| crystal | space group | case | functional | VBM depth below vacuum [eV] |
|---|---|---|---|---|
| Cd4ZnS4Se(010) | Imm2 | 8.1 Å film | vdW-DF-C09 | 5.8 |
| InGa3PAs3(010) | P1 | 6.0 Å film | HSEsol | 5.5 |
| sodium chromate (Na2CrO4) | I-42m | (100) surface, 13.8 Å film | r2SCAN+rVV10 | 6.9 |
| beta-germanium nitride(0001) | P6_3/m | 7.7 Å film | TM | 6.0 |
| ZnTeMoO6 | P2_12_12 | two-dimensional structure, 1 layer | rVV10 | 8.1 |
| YAl3O6(100) | C2/c | 9.6 Å film | DFT-PBEsol | 5.1 |
| CsBaIrH6(110) | F-43m | 5.8 Å film | WC | 3.9 |
| SnBiSe3 | P21/m | (010) surface, 8.1 Å film | MS1 | 5.1 |
| K2HSBr(010) | P2_1/m | 12.0 Å film | DFT (r2SCAN) | 5.0 |
| PdRhSe3 | R-3 | (10-10) surface, 3.7 Å film | optB88-vdW | 5.2 |
| Na4InBr5 | I4/m | (100) surface, 14.4 Å film | hybrid DFT (HSE06) | 4.6 |
| lutetium niobate (LuNbO4) | C2/m | (001) surface, 20.2 Å film | DFT (r2SCAN) | 7.7 |